Simulation summary

Calculations on KNa₂BiCl₆ in R3, No. 146 with r²SCAN+rVV10 yield a magnitude of the Bi quadrupole coupling constant of 26.0 MHz and a position of the highest-frequency peak in the bismuth NQR spectrum of 4.33 MHz.
With r²SCAN+rVV10, we obtain for HSO₃F in P2₁2₁2₁, No. 19 a magnitude of the S quadrupole coupling constant of 13.5 MHz, a position of the highest-frequency peak in the sulfur NQR spectrum of 7.62 MHz, a Vzz(F) of 24.7 ×10²¹ V/m² and an EFG asymmetry parameter η at the F site of 0.03.
Calculations on Sc₅InGe₂ in I4/mcm, No. 140 with r²SCAN yield a magnitude of the Ge quadrupole coupling constant of 24.4 MHz and a position of the highest-frequency peak in the germanium NQR spectrum of 4.00 MHz.
With r²SCAN, we obtain for RbLi₂Ga₂(BO₃)₃ in P2/c, No. 13 a magnitude of the Li quadrupole coupling constant of 0.152 MHz, a position of the highest-frequency peak in the lithium NQR spectrum of 0.080 MHz, a Vzz(Ga) of 3.06 ×10²¹ V/m², an EFG asymmetry parameter η at the Ga site of 0.48, a magnitude of the Ga quadrupole coupling constant of 12.6 MHz and a position of the highest-frequency peak in the gallium NQR spectrum of 6.56 MHz.
Calculations on NbTe4Br in C2/c with r²SCAN+rVV10 yield a magnitude of the Br quadrupole coupling constant of 160 MHz and a position of the highest-frequency peak in the bromine NQR spectrum of 80.2 MHz.
With r²SCAN+U, we obtain for Cs₂KCoF₆ in Immm, No. 71 a magnitude of the K quadrupole coupling constant of 0.406 MHz, a position of the highest-frequency peak in the potassium NQR spectrum of 0.214 MHz, a Vzz(Co) of 23.6 ×10²¹ V/m², an EFG asymmetry parameter η at the Co site of 0.09, a magnitude of the Co quadrupole coupling constant of 240 MHz and a position of the highest-frequency peak in the cobalt NQR spectrum of 51.3 MHz.
Calculations on La₂Pd₂AsP in P-6m2, No. 187 with r²SCAN yield a magnitude of the As quadrupole coupling constant of 54.0 MHz, a position of the highest-frequency peak in the arsenic NQR spectrum of 27.0 MHz, a Vzz(P) of -4.17 ×10²¹ V/m² and an EFG asymmetry parameter η at the P site of 0.00.
With r²SCAN, we obtain for Mg₁₄HfBi in P-6m2, No. 187 a magnitude of the Bi quadrupole coupling constant of 86.2 MHz and a position of the highest-frequency peak in the bismuth NQR spectrum of 14.4 MHz.